{"formula": "ScHf2Zn3", "sg": "P4/mmm", "xc": "HSE12s", "N(E) within ~0.4 eV of E_F [states/eV per atom]": 0.503}
{"formula": "ZnAg₂CaF₈", "sg": "#12", "case": "Cuᵢ⁰ center, 24 atoms/cell", "xc": "r2SCAN+D3(BJ)", "N(E) within ~0.4 eV of E_F [states/eV per atom]": 0.236, "DOS spin polarization near E_F [%]": -70.38, "net spin magnetisation per cell [Bohr magnetons]": 3, "maximum local spin moment [Bohr magnetons]": 0.765}
{"formula": "Al₇In₆", "sg": "#166", "xc": "SG4", "N(E) within ~0.4 eV of E_F [states/eV per atom]": 0.426}
{"formula": "MgAg2TeSe4", "sg": "Imma", "xc": "PBEsol", "N(E) within ~0.4 eV of E_F [states/eV per atom]": 0.352, "G_H [GPa]": 24.47, "Young's modulus E in the Hill approximation [GPa]": 65.96, "Poisson's ratio from the Hill-averaged bulk and shear moduli": 0.347, "polycrystalline longitudinal sound velocity [km s⁻¹]": 3.990, "v_t (polycrystal) [km s⁻¹]": 1.929}
{"formula": "SiBi₃O₇", "sg": "#173", "xc": "SOGGA", "N(E) within ~0.4 eV of E_F [states/eV per atom]": 0.411}
{"formula": "Ga₆CuSr", "sg": "#123", "xc": "AM05", "N(E) within ~0.4 eV of E_F [states/eV per atom]": 0.238}
{"formula": "V5Au", "sg": "Cmmm", "case": "Ag substituting for Au, 1 in 4", "xc": "r2SCAN", "N(E) within ~0.4 eV of E_F [states/eV per atom]": 0.961}
{"formula": "HfTa2Nb5N8", "sg": "P1", "case": "neutral N vacancy (site 1 of 8), 32-atom cell", "xc": "HSEsol", "N(E) within ~0.4 eV of E_F [states/eV per atom]": 0.196}
{"formula": "VNaCs₂Cl₆", "sg": "#225", "xc": "r2SCAN+SOC", "N(E) within ~0.4 eV of E_F [states/eV per atom]": 0.412, "maximum local spin moment [Bohr magnetons]": 1.920, "maximum absolute site-resolved orbital moment m_orb [Bohr magnetons]": 0.107}
{"formula": "Al₄Ru₅Ta", "sg": "#123", "case": "Cu_Ru center (next to 4 Al, 6 Ru and 4 Ta), substituted fraction x = 1/20", "xc": "PBEsol", "N(E) within ~0.4 eV of E_F [states/eV per atom]": 0.557}
{"formula": "Ti2Ir2Co2ZnAl", "sg": "P-4m2", "case": "neutral Ir-on-Ti antisite (site 2 of 2), 32-atom cell", "xc": "BEEF-vdW", "N(E) within ~0.4 eV of E_F [states/eV per atom]": 0.498, "DOS spin polarization near E_F [%]": 31.89, "net spin magnetisation per cell [Bohr magnetons]": 5.23, "maximum local spin moment [Bohr magnetons]": 0.939}
{"formula": "Cu₅Pt₆", "sg": "#1", "xc": "r2SCAN+rVV10", "N(E) within ~0.4 eV of E_F [states/eV per atom]": 0.705}
{"formula": "B2 NiAl", "sg": "Pm-3m", "xc": "WC", "N(E) within ~0.4 eV of E_F [states/eV per atom]": 0.446}
{"formula": "Pd₂Pt₆La₂P", "sg": "#8", "case": "Va_Pt⁰ center (8-fold site), 33 atoms/cell", "xc": "r2SCAN", "N(E) within ~0.4 eV of E_F [states/eV per atom]": 0.455}
{"formula": "Zr4C3O", "sg": "Cmmm", "case": "neutral H interstitial, 32-atom cell", "xc": "SCAN+rVV10", "N(E) within ~0.4 eV of E_F [states/eV per atom]": 0.238}
{"formula": "NbZrCN", "sg": "#99", "case": "Hf_Nb center (next to 1 C and 5 N), Hf doping level: 25%", "xc": "HISS", "N(E) within ~0.4 eV of E_F [states/eV per atom]": 0.258}
{"formula": "Mg₉Si₅", "sg": "#176", "case": "Au_Si center (site 3 of 3), substituted fraction x = 1/10", "xc": "r2SCAN", "N(E) within ~0.4 eV of E_F [states/eV per atom]": 0.223}
{"formula": "titanium monoselenide", "sg": "#187", "case": "Te_Se center, substituted fraction x = 1/18", "xc": "HSE06", "N(E) within ~0.4 eV of E_F [states/eV per atom]": 0.175}
{"formula": "In₂Te", "sg": "#164", "case": "Bi_Te center, substituted fraction x = 1/9", "xc": "AM05", "remark": "doubtful", "N(E) within ~0.4 eV of E_F [states/eV per atom]": 0.286}
{"formula": "HfZr3CN3", "sg": "P4mm", "case": "Pb substituting for Zr (next to 6 N), 1 in 12", "xc": "OFR2", "N(E) within ~0.4 eV of E_F [states/eV per atom]": 0.278}
{"formula": "BaPt2Cd4", "sg": "P42/mnm", "case": "Li substituting for Cd, 1 in 16", "xc": "r2SCAN", "N(E) within ~0.4 eV of E_F [states/eV per atom]": 0.357}
{"formula": "Sc5SiS5", "sg": "C2/m", "xc": "r2SCAN+SOC", "N(E) within ~0.4 eV of E_F [states/eV per atom]": 0.218}
{"formula": "ZnCuPtY₃Mg₃", "sg": "#143", "case": "Mgᵢ⁰ center, 27 atoms/cell", "xc": "WC", "N(E) within ~0.4 eV of E_F [states/eV per atom]": 0.684}
{"formula": "CuZr₂Te₄", "sg": "#141", "case": "Zn_Cu center, substituted fraction x = 1/4", "xc": "AM05", "N(E) within ~0.4 eV of E_F [states/eV per atom]": 0.504}
{"formula": "Pt₂Ge", "sg": "#157", "case": "Na_Ge center (site 1 of 2), substituted fraction x = 1/9", "xc": "N12", "N(E) within ~0.4 eV of E_F [states/eV per atom]": 0.401}
{"formula": "Y3Zn2Ga", "sg": "C2/m", "xc": "r2SCAN", "N(E) within ~0.4 eV of E_F [states/eV per atom]": 0.666, "G_H [GPa]": 39.85, "Young's modulus E in the Hill approximation [GPa]": 99.90, "Poisson's ratio from the Hill-averaged bulk and shear moduli": 0.253, "polycrystalline longitudinal sound velocity [km s⁻¹]": 4.603, "v_t (polycrystal) [km s⁻¹]": 2.645}
{"formula": "Cr3Si-type PtV₃", "case": "W_Pt center, substituted fraction x = 1/8", "xc": "PBEsol", "N(E) within ~0.4 eV of E_F [states/eV per atom]": 1.097}
{"formula": "Nb4Ru", "sg": "P-1", "case": "neutral H interstitial, 35-atom cell", "xc": "r2SCAN", "N(E) within ~0.4 eV of E_F [states/eV per atom]": 0.709}
{"formula": "2Ha-tantalum diselenide", "case": "Zr_Ta center, Zr doping level: 4.17%", "xc": "LDA", "remark": "doubtful: the cells may differ in a second way, such as a distortion that only some of them made, so their differences needn't come from the stated change", "N(E) within ~0.4 eV of E_F [states/eV per atom]": 0.615}
{"formula": "orthorhombic tungsten diphosphide", "xc": "PBEsol", "N(E) within ~0.4 eV of E_F [states/eV per atom]": 0.184}
{"formula": "Hf₄GeC₂S", "sg": "#187", "case": "Va_Hf⁰ center (site 2 of 2), 32 atoms/cell", "xc": "HSE06", "N(E) within ~0.4 eV of E_F [states/eV per atom]": 0.228}
{"formula": "Sn₆Cu₅Co", "sg": "#148", "xc": "HSE06", "N(E) within ~0.4 eV of E_F [states/eV per atom]": 0.338}